Simulation summary

| compound | symmetry | case | theory | remark | result |
|---|---|---|---|---|---|
| intermetallic Au2Cu2SnBi | Cmmm | - | v2-sregTM | - | density of states within about 0.4 eV of the Fermi energy 0.349 states/eV per atom |
| Tl2CsOCl | P4/mbm | - | LDA | - | density of states within about 0.4 eV of the Fermi energy 0.124 states/eV per atom; maximum zone-centre phonon frequency ω_max of the modelled cell 242.2 cm⁻¹ |
| WCu6Ti5 | Cmmm | - | r2SCAN+D3(BJ) | - | density of states within about 0.4 eV of the Fermi energy 0.925 states/eV per atom |
| intermetallic ZrIrCuAl | P-43m | - | SCAN | - | density of states within about 0.4 eV of the Fermi energy 0.530 states/eV per atom |
| InBi4Se7 | P-3m1 | +1% biaxial strain in the (0001) plane | r2SCAN+rVV10 | doubtful: the average over energy may be far from the value at the Fermi level itself, and can even change the other way | density of states within about 0.4 eV of the Fermi energy 0.242 states/eV per atom |
| BiIn2Cu2Co2Sb | P1 | P1 chemical order, 67% hetero-pairs | PBEsol | - | density of states within about 0.4 eV of the Fermi energy 0.600 states/eV per atom; energy per atom referenced to the Pm atomic arrangement -2.217 meV per atom |
| Au3CuNi2Pt6Ir4 | P1 | cell parameters taken from Co4Pt6Ni2CuAu3 | HISS | - | density of states within about 0.4 eV of the Fermi energy 0.602 states/eV per atom |
| intermetallic HfTiAu8Zn6 | Cmmm | +2.4% uniaxial deformation along [100], cell otherwise fixed | r2SCAN | - | density of states within about 0.4 eV of the Fermi energy 0.427 states/eV per atom; strain energy per atom 4.677 meV per atom; applied uniaxial stress (σ > 0 for tension) 3.750 GPa |
| intermetallic Au9In4 | P-43m | biaxial ε∥ = +1.5%, (001) plane | PBEsol | - | density of states within about 0.4 eV of the Fermi energy 0.227 states/eV per atom; strain energy per atom 4.259 meV per atom; average in-plane stress (tensile positive) 2.256 GPa |
| intermetallic MnIrPt6 | I4/mmm | - | r2SCAN | - | density of states within about 0.4 eV of the Fermi energy 0.963 states/eV per atom; largest on-site spin moment 4.147 Bohr magnetons |
| titanium aluminum nitride TiAlN2 | Pmma | - | PBEsol | - | density of states within about 0.4 eV of the Fermi energy 0.429 states/eV per atom; energy per atom referenced to the P3m1 atomic arrangement -76.30 meV per atom |
| BaOsFeO6 | P-31m | - | mBEEF | - | density of states within about 0.4 eV of the Fermi energy 0.393 states/eV per atom; spin polarization near EF -26.11 %; largest on-site spin moment 2.239 Bohr magnetons |
| SnVTiTaS8 | P2/m | - | vdW-DF2 | - | density of states within about 0.4 eV of the Fermi energy 0.351 states/eV per atom; spin polarization near EF 52.31 %; largest on-site spin moment 1.646 Bohr magnetons |
| tungsten cobalt gallium sulfide W4CoGaS8 | F-43m | cell parameters taken from Cr4CoGaS8 | r2SCAN | - | density of states within about 0.4 eV of the Fermi energy 0.513 states/eV per atom |
| intermetallic IrCo5Ni | Cmmm | biaxial ε∥ = +2%, (100) plane | r2SCAN | - | density of states within about 0.4 eV of the Fermi energy 0.921 states/eV per atom; spin polarization near EF -51.40 %; largest on-site spin moment 2.026 Bohr magnetons |
| Sn3TiS4Se4 | Pm | -3% axial strain in the [010] direction | rev-vdW-DF2 | - | density of states within about 0.4 eV of the Fermi energy 0.209 states/eV per atom; strain energy per atom 6.663 meV per atom; applied uniaxial stress (σ > 0 for tension) -2.972 GPa |